Q: What does rVV10 give for GaSeI in No. 12?
A: The CBM effective mass is 0.36 mₑ.